First-principles data

[r²SCAN] orthorhombic ScGaAl3 (space group Cmmm): line resistivity at 8 nm linewidth and 300 K (square cross-section, r2SCAN) = 23.4 uOhm cm
[r2SCAN+rVV10] tetragonal BaGeSiF (space group P4/nmm): net magnetic moment μ = 0.00 μB/atom
[r2SCAN+rVV10, for one domain at 0 K] zinc-blende lithium iodide: absolute c-axis piezoelectric strain coefficient d_33 = 0.0 pC/N
[r²SCAN] Ca2AlVO6 (space group R-3): net magnetic moment μ = 0.00 μB/atom
[r2SCAN+rVV10] tetragonal ThAsN (space group P4/nmm): spectral bandwidth of optical hyperbolicity = 1.99 eV, CIE 1976 a,b chroma = 38, L* value = 79, a* = 0.00, b* (yellowness/blueness) = 38, lowest principal plasma energy = 1.12 eV
[r2SCAN, of the electrons alone] rhombohedral TlScTe2 (space group R-3m): linear birefringence = 0.111, real part of the refractive index = 3.314
[r2SCAN+rVV10] rhombohedral WSi2As2P2 (space group R3m): formation energy = -0.21 eV atom⁻¹
[r²SCAN] monoclinic Ni4BeB4 (space group C2/m): incompressibility = 255 GPa
[r²SCAN] hexagonal CaZn2 (space group P6/mmm): solar absorptivity of a planar surface = 23 %, plasmonic quality factor −ε_1/ε_2 at 555 nm = 1.84, reflectivity R(λ = 555 nm) = 67 %, daylight transmittance at a film thickness of 10 nm = 48 %, reflectance difference between polarizations at 555 nm = 54 points, ω_p,mid/ω_p,max (principal values) = 1
[r²SCAN] orthorhombic CaInAl (space group Pnma): ρ_calc = 4.07 g cm⁻³, decomposition energy (negative if stable) = 52 meV per atom, cohesive energy (E_coh) = 3.12 eV atom⁻¹, DOS at E_F = 0.30 per eV per atom
[r²SCAN] hexagonal CsCaAuHg3 (space group P6/mmm): formation energy = -0.44 eV atom⁻¹
[r2SCAN+rVV10] rhombohedral Hf2NCl2 (space group R-3m): net magnetic moment μ = 0.00 μB/atom